DFT results

alpha-Al₂O₃, native aluminum interstitial (Alᵢ), q = +3, point group S₆ by HSE06 at r²SCAN's lattice -> average Al–O bond length over 6 bonds to the defect Al 1.857 Å
polar orthorhombic (Pca21) ZrO2 with Ca on 6.25% of the cation sites and compensating vacancies on 3.12% of the O sites, clamped to the polar phase's (001) plane at -2% biaxial strain, in its own lowest orientation, one quasi-random Zr30Ca2O62 cell by r²SCAN+rVV10 (remark: not checked against measurements; the monoclinic phase is strongly distorted) -> energy difference ΔE w.r.t. the monoclinic (m) film -21.3 meV per formula unit
perovskite SrTiO3 with 6 Ba for Sr and 6 Zr for Ti in 8 formula units, one quasi-random cell, stress-free by DFT (LDA) (remark: not checked against measurements) -> ΔE vs. 0.25 SrTiO₃ (perovskite) + 0.75 BaZrO₃ (perovskite) 109.3 meV per formula unit
quartz-type GeO₂, aluminum–silicon complex (Al_{Ge}–Si_{Ge}), charge -1, C1 symmetry, local vibrational mode: the 10th highest of 11, in a phonon gap by DFT (r2SCAN) -> fraction of the mode's kinetic energy on one O atom 1.75 Å from the defect Al atom 0.03, proportion of the vibrational mode's kinetic energy localised on the aluminum of the defect 0.03, fractional contribution of a nearby germanium atom to the kinetic energy of the mode (lesser of 2 such contributions) 0.02
TS3 for Mo–O cleavage by H₃PO₄ in the MoO₃ cluster model MoO₂(OH)-OMoO₂OH in aqueous solution, 4 further explicit waters, etchant at 1 mol/L, a path on which the metal first binds the new group; at this point: Mo-O breaks by B3LYP-D4/C-PCM -> Mo–O distance to the leaving group 3.049 Å, imaginary-mode frequency ν_i (magnitude) 73 cm⁻¹
surface reaction Hf(NH₃)F₃(ads) → Hf(NH₂)(HF)F₂(ads) on HfN(100) with Hf/N termination by rev-vdW-DF2 -> TS N···H distance (bond cleavage) 3.02 Å, d_TS(F-H), forming bond 0.95 Å, ν_imag of the transition state (magnitude, slab frozen) 155 cm⁻¹, net QTAIM charge on the adsorbate in the transition state -0.54 e, ZPE(TS) − ZPE(reactant state) -0.07 eV
uncovered (110) face of tantalum, surface Ta atom (bonded to H and 10 Ta, and to B of the adsorbate; 0.1 Å above the adsorbate-free surface's top heavy atom; one of 3 alike) beside the adsorbed product of the step BH3 → BH2* + H*, at a coverage of 0.81/nm² by PBEsol ΔSCF on r²SCAN+rVV10 geometries (remark: its lab check passed, but had no case like this; the product may have lower forms) -> Ta 4f7/2 binding energy (referenced to the Fermi level, calibrated to one measured line) 21.90 eV, Ta 4f7/2 binding energy shift relative to the substrate peak 0.33 eV
H_Mo in MoSi₂(101̄1) (hexagonal, Si termination, site depth 2.4 Å), vacancy formation included, H at the side of the vacancy by BEEF-vdW on rescaled rev-vdW-DF2 geometries (remark: the same calculation in rev-vdW-DF2 missed its lab check on pure metals) -> substitutional formation energy of H on the Mo site relative to ½ H₂(g) and bulk Mo 3.31 eV, ΔE_seg (this site minus the equivalent site at 4.6 Å depth) -0.47 eV